Simulation summary

* rhombohedral BaTiO3, Al_Ti: HSE06 hybrid DFT minimum Al–O interatomic distance in charge state +1 1.80 Å, distance of the Al atom from the lattice site, charge +1 0.24 Å, minimum Al–O interatomic distance in charge state -1 1.93 Å, distance of the Al atom from the lattice site, charge -1 0.05 Å